Computed values

monoclinic Be1 Cl1 Mn1 P1 in Cm by rev-vdW-DF2 => lattice constant a 14.95 Å, lattice constant b 3.654 Å, lattice constant c 6.169 Å, density 2.798 g/cm³, mean distance to the nearest neighbour 2.224 Å, β of the conventional cell 113.3 °
orthorhombic Hg5 S2 Se2 Te1 in Imm2 by DFT-PBEsol => longest distance from Hg to its first shell of neighbours 2.787 Å